Relaxed structures from a DFT study of interstitial H in amorphous In-Sn-Zn oxide (In:Sn:Zn = 4:1:1)

They can include metastable forms and reference structures, such as a clean host or a free molecule. Learned potentials proposed many of the starting structures, and made any amorphous part.

A periodic cell (HIn40O90Sn10Zn10, charge -1), relaxed in r2SCAN:
151
Lattice="12.5152 0 0 0 12.5152 0 0 0 12.5152" pbc="T T T"
In 3.342 3.378 0.035
O 6.644 7.456 0.084
Sn 6.756 9.459 0.179
Zn 4.983 6.447 0.475
Sn 9.476 11.275 0.579
O 7.66 2.093 0.774
O 5.163 2.736 0.835
O 1.692 7.577 0.785
O 4.844 9.655 0.802
In 6.155 0.637 0.926
In 12.249 3.091 0.981
O 10.226 3.199 0.986
In 10.493 8.476 0.985
In 3.238 11.007 1.013
O 10.564 0.354 1.124
Zn 9.401 4.88 1.068
O 3.574 5.268 1.12
O 7.413 11.338 1.115
In 1.417 5.52 1.371
O 1.859 3.293 1.527
O 7.45 5.089 1.495
O 1.228 11.327 1.681
O 4.358 0.063 1.75
O 9.489 6.797 1.839
In 6.556 3.374 2.297
O 7.073 8.874 2.269
O 9.771 10.09 2.337
O 12.229 5.025 2.498
O 5.294 6.897 2.467
O 11.925 8.264 2.586
Sn 7.428 6.754 2.705
In 1.487 8.307 2.824
O 2.986 9.764 2.828
In 4.954 8.986 2.907
O 12.324 2.154 3.009
In 10.883 0.612 3.143
O 6.36 1.464 3.23
In 7.766 10.636 3.236
In 4.122 5.351 3.319
O 2.167 6.387 3.329
In 1.926 2.463 3.445
O 8.894 12.387 3.444
In 10.963 6.485 3.454
O 9.88 4.561 3.63
In 1.561 11.308 3.73
In 4.63 0.349 3.791
O 3.869 3.225 3.76
O 6.239 4.639 3.935
O 5.608 10.957 3.88
O 2.539 0.568 4.073
H 9.273 4.077 4.244
In 11.12 9.724 4.153
O 11.992 11.669 4.156
In 11.692 3.732 4.362
In 7.967 1.327 4.477
O 0.827 9.468 4.575
O 10.164 8.003 4.698
O 4.714 8.325 4.902
O 1.221 3.729 5.026
O 10.64 1.395 5.103
Zn 1.459 5.787 5.092
O 11.976 5.806 5.215
O 7.702 9.821 5.157
O 8.586 3.144 5.274
O 3.878 5.397 5.467
In 8.276 7.855 5.48
In 7.358 4.809 5.692
O 4.72 1.078 5.793
In 4.353 3.334 5.817
In 5.22 10.123 5.894
O 3.158 11.041 5.877
O 2.164 7.408 6.175
O 10.411 10.536 6.263
In 11.786 12.258 6.294
O 8.135 0.608 6.408
O 0.865 1.06 6.404
In 1.847 9.524 6.439
Sn 4.321 7.065 6.506
O 6.401 6.54 6.595
In 2.83 0.488 6.698
O 6.232 3.395 6.72
O 11.189 3.557 6.655
Sn 9.718 2.101 6.763
O 8.962 6.046 6.761
In 8.358 10.926 6.883
Zn 6.169 0.576 7.003
In 0.774 3.076 7.068
O 2.921 2.686 7.191
In 11.154 5.717 7.212
O 6.286 11.207 7.213
O 0.429 10.809 7.446
O 4.724 8.777 7.492
O 12.001 7.638 7.692
O 8.2 8.708 7.652
Zn 11.354 9.45 7.673
O 10.724 0.71 7.836
O 0.76 5.16 7.823
Sn 1.454 7.046 8.114
O 8.665 2.831 8.236
O 3.42 6.364 8.237
Sn 7.65 6.819 8.258
O 2.012 8.957 8.479
Sn 6.659 3.187 8.701
O 5.971 1.236 8.784
O 2.765 0.364 8.87
O 4.852 3.894 9.04
O 8.466 11.534 8.98
O 0.889 2.823 9.239
O 7.613 4.987 9.193
In 3.083 2.767 9.293
O 10.988 5.088 9.408
O 10.596 10.03 9.439
In 1.582 10.925 9.352
O 6.045 7.105 9.513
In 4.921 8.952 9.57
In 10.408 12.3 9.696
O 3.766 10.637 9.804
O 8.785 7.374 9.936
In 8.562 9.495 9.864
In 9.47 3.672 10.026
In 4.361 5.694 9.986
O 1.059 6.773 10.1
In 7.301 0.343 10.171
In 0.563 4.717 10.186
O 12.473 12.153 10.251
Zn 12.49 1.663 10.447
O 7.491 2.558 10.528
O 10.503 1.933 10.583
Sn 3.935 12.487 10.558
O 2.733 4.438 10.725
Zn 10.446 6.451 10.728
O 6.602 9.755 10.658
Zn 11.646 9.388 10.899
O 3.728 1.898 11.047
O 3.827 7.615 11.029
O 1.061 9.69 11.057
In 7.399 6.179 11.174
Sn 1.915 7.972 11.401
O 9.001 12.403 11.441
O 5.735 12.427 11.467
O 5.656 5.05 11.605
O 9.165 5.122 11.587
O 11.338 7.708 11.781
O 2.499 11.894 11.817
Zn 6.465 3.274 11.968
O 0.256 4.746 12.227
O 8.804 9.476 12.219
O 0.435 1.543 12.297
Zn 9.513 1.743 12.484
O 11.276 10.507 12.5
In 0.331 12.001 12.455

A periodic cell (HIn40O90Sn10Zn10, charge -1), relaxed in HSE06:
151
Lattice="12.5152 0 0 0 12.5152 0 0 0 12.5152" pbc="T T T"
In 3.341 3.378 0.038
O 6.656 7.454 0.074
Sn 6.771 9.443 0.193
Zn 5.059 6.376 0.536
Sn 9.471 11.282 0.572
O 7.643 2.1 0.781
O 5.161 2.738 0.819
O 1.693 7.555 0.758
O 4.873 9.654 0.825
In 6.165 0.632 0.91
O 10.247 3.247 0.911
In 12.255 3.083 0.984
Zn 9.373 4.898 1.039
In 10.47 8.475 0.999
In 3.275 10.997 1.035
O 7.417 11.334 1.114
O 10.458 0.379 1.178
O 3.589 5.246 1.155
In 1.435 5.507 1.375
O 1.861 3.266 1.525
O 7.438 5.092 1.545
O 1.248 11.278 1.654
O 4.4 0.044 1.759
O 9.49 6.797 1.858
In 6.526 3.368 2.301
O 7.084 8.861 2.278
O 9.779 10.096 2.329
O 12.255 5.028 2.505
O 5.316 6.888 2.506
O 11.931 8.261 2.571
Sn 7.447 6.749 2.753
In 1.489 8.309 2.789
O 2.999 9.742 2.822
In 4.97 8.977 2.926
O 12.307 2.153 3.014
In 10.856 0.611 3.17
In 7.77 10.632 3.233
O 6.35 1.476 3.252
In 4.119 5.356 3.347
O 2.171 6.402 3.321
In 1.919 2.455 3.446
In 10.981 6.477 3.446
O 8.873 12.378 3.505
O 9.907 4.546 3.644
In 1.538 11.31 3.692
In 4.637 0.33 3.798
O 3.836 3.241 3.785
O 5.608 10.942 3.901
O 2.54 0.546 4.017
O 6.217 4.607 3.951
In 11.126 9.724 4.137
O 11.984 11.668 4.148
H 9.296 4.076 4.256
In 11.71 3.738 4.364
In 7.95 1.338 4.493
O 0.836 9.481 4.545
O 10.198 8.002 4.683
O 4.708 8.331 4.922
O 1.218 3.712 5.032
O 10.645 1.383 5.125
Zn 1.459 5.793 5.086
O 7.759 9.814 5.138
O 11.978 5.8 5.215
O 8.585 3.146 5.278
O 3.875 5.406 5.48
In 8.329 7.867 5.489
In 7.344 4.806 5.691
O 4.693 1.073 5.793
In 4.338 3.337 5.823
In 5.185 10.121 5.913
O 3.154 11.039 5.917
O 2.163 7.414 6.18
O 10.415 10.543 6.264
In 11.785 12.263 6.299
O 8.134 0.627 6.414
O 0.875 1.056 6.417
In 1.827 9.523 6.415
Sn 4.321 7.069 6.518
O 6.386 6.523 6.6
In 2.828 0.484 6.721
O 6.212 3.41 6.725
O 11.199 3.55 6.66
O 8.956 6.059 6.747
Sn 9.719 2.104 6.765
In 8.363 10.941 6.859
Zn 6.163 0.578 7
In 0.778 3.072 7.078
O 2.923 2.688 7.212
In 11.165 5.709 7.21
O 6.301 11.209 7.166
O 0.425 10.806 7.429
O 4.734 8.767 7.51
O 8.193 8.701 7.632
O 12.001 7.627 7.686
Zn 11.349 9.45 7.68
O 10.711 0.704 7.834
O 0.76 5.162 7.821
Sn 1.452 7.046 8.107
O 8.675 2.866 8.222
O 3.413 6.362 8.233
Sn 7.634 6.826 8.235
O 1.992 8.958 8.449
Sn 6.669 3.203 8.694
O 6.006 1.256 8.772
O 2.767 0.339 8.872
O 8.456 11.533 8.97
O 4.868 3.89 9.077
O 7.604 5.004 9.164
O 0.896 2.838 9.256
In 3.087 2.792 9.305
In 1.586 10.909 9.324
O 10.994 5.091 9.418
O 10.58 10.032 9.446
O 6.042 7.109 9.503
In 4.92 8.958 9.58
In 10.408 12.295 9.692
In 8.547 9.508 9.849
O 3.766 10.639 9.81
O 8.765 7.394 9.907
In 9.475 3.677 10.021
In 4.362 5.705 9.984
O 1.055 6.776 10.091
In 7.313 0.362 10.16
In 0.569 4.727 10.192
O 12.484 12.142 10.229
Zn 12.478 1.657 10.449
O 7.503 2.572 10.514
O 10.491 1.932 10.559
Sn 3.92 12.483 10.562
O 2.751 4.451 10.734
Zn 10.416 6.471 10.71
O 6.605 9.737 10.676
Zn 11.631 9.408 10.922
O 3.665 1.883 11.048
O 3.8 7.638 10.974
O 1.059 9.68 11.033
In 7.382 6.209 11.131
Sn 1.91 7.97 11.385
O 9.001 12.395 11.425
O 5.731 12.469 11.439
O 5.669 5.063 11.601
O 9.126 5.139 11.557
O 11.293 7.726 11.79
O 2.532 11.872 11.846
Zn 6.48 3.284 11.963
O 0.306 4.719 12.231
O 8.807 9.486 12.231
O 0.375 1.504 12.312
In 0.384 11.971 12.422
Zn 9.51 1.75 12.493
O 11.278 10.558 12.499

A periodic cell (In40O90Sn10Zn10), relaxed in r2SCAN:
150
Lattice="12.5152 0 0 0 12.5152 0 0 0 12.5152" pbc="T T T"
Zn 9.523 1.723 0.005
In 3.28 3.319 0.032
O 6.728 7.434 0.121
Sn 6.759 9.487 0.128
Zn 4.664 6.538 0.217
Sn 9.486 11.29 0.626
O 7.674 1.995 0.769
O 5.174 2.776 0.82
O 1.622 7.552 0.769
O 4.875 9.639 0.79
In 6.15 0.616 0.89
In 12.218 3 1.007
O 7.431 4.906 0.983
Zn 9.508 4.871 0.954
O 3.414 5.237 1.016
In 10.443 8.459 0.964
In 3.24 11.002 1.009
O 10.188 3.148 1.118
O 7.388 11.254 1.142
O 10.636 0.339 1.163
In 1.268 5.493 1.352
O 1.803 3.267 1.586
O 4.365 0.069 1.721
O 9.294 6.761 1.741
O 1.251 11.343 1.699
Sn 7.21 6.636 2.046
In 6.691 3.373 2.22
O 5.128 6.876 2.207
O 9.75 10.06 2.309
O 7.074 8.693 2.421
O 12.018 5.059 2.456
O 11.852 8.241 2.588
In 1.437 8.301 2.793
O 2.975 9.729 2.783
In 4.943 8.968 2.867
O 12.213 2.238 3.114
In 10.89 0.594 3.206
In 4.015 5.355 3.178
O 6.356 1.578 3.259
O 2.083 6.357 3.278
In 7.788 10.528 3.264
O 8.879 12.317 3.382
In 1.88 2.528 3.535
In 10.802 6.538 3.463
O 6.746 5.125 3.552
In 4.642 0.417 3.753
O 3.926 3.288 3.768
O 5.629 11 3.832
In 1.613 11.301 3.757
O 2.556 0.62 4.061
O 9.611 4.941 4.051
O 12.042 11.62 4.14
In 11.129 9.72 4.156
In 11.472 3.872 4.359
In 7.92 1.163 4.503
O 9.865 8.121 4.475
O 0.835 9.421 4.568
O 4.738 8.355 4.827
O 1.125 3.83 4.995
Zn 1.36 5.857 5.06
O 10.656 1.101 5.221
O 8.703 2.876 5.235
O 11.932 5.946 5.217
O 7.61 9.874 5.25
O 4.124 5.443 5.324
In 7.915 4.799 5.367
O 4.794 1.117 5.774
In 4.489 3.411 5.847
In 8.359 8.028 5.788
In 5.282 10.151 5.834
O 3.151 11.05 5.782
O 2.225 7.376 6.12
O 10.417 10.442 6.286
In 11.829 12.188 6.336
O 0.895 1.032 6.394
O 6.639 6.734 6.421
Sn 4.438 7.075 6.403
In 1.915 9.489 6.418
O 8.108 0.514 6.46
In 2.873 0.512 6.635
O 11.191 3.519 6.597
O 6.44 3.695 6.559
Sn 9.756 1.996 6.762
O 9.095 6.139 6.849
Zn 6.138 0.491 7.03
In 0.785 3.065 7
In 8.361 10.958 6.987
O 2.954 2.71 7.096
In 11.213 5.706 7.231
O 6.237 11.146 7.322
O 4.722 8.786 7.404
O 0.484 10.755 7.455
O 12.069 7.632 7.707
Zn 11.402 9.427 7.718
O 0.805 5.138 7.786
O 8.229 8.776 7.797
O 10.754 0.644 7.9
O 3.493 6.346 8.129
Sn 1.522 7.015 8.069
O 8.733 2.808 8.228
Sn 7.661 6.788 8.27
O 2.095 8.916 8.469
Sn 6.734 3.234 8.554
O 6.047 1.306 8.731
O 2.859 0.372 8.827
O 4.876 3.853 8.861
O 8.474 11.547 9.065
In 3.116 2.704 9.226
O 0.909 2.774 9.181
O 7.637 4.982 9.188
O 11.041 5.062 9.377
O 6.016 7.088 9.439
In 1.613 10.889 9.351
In 4.929 8.945 9.477
O 10.614 10.016 9.464
O 3.769 10.603 9.814
In 10.435 12.272 9.761
In 4.359 5.626 9.86
In 8.582 9.483 9.909
In 9.528 3.633 10.009
O 8.757 7.344 9.977
O 1.121 6.718 10.065
In 7.347 0.453 10.176
In 0.598 4.663 10.154
O 0.001 12.126 10.269
Zn 0.022 1.636 10.429
O 7.49 2.634 10.509
O 10.542 1.916 10.641
O 2.747 4.372 10.646
O 6.584 9.674 10.64
Sn 3.958 12.464 10.551
Zn 10.482 6.454 10.659
Zn 11.663 9.38 10.924
O 3.766 1.884 11.027
O 1.077 9.657 11.045
O 3.838 7.552 11.093
In 7.415 6.077 11.175
Sn 1.901 7.931 11.389
O 5.776 12.397 11.426
O 5.566 5.117 11.515
O 9.268 5.11 11.518
O 9.009 12.418 11.499
O 11.335 7.684 11.788
O 2.517 11.875 11.805
Zn 6.411 3.324 11.923
O 0.216 4.646 12.2
O 8.8 9.482 12.214
O 0.487 1.533 12.289
O 11.272 10.499 12.508
In 0.332 11.993 12.479
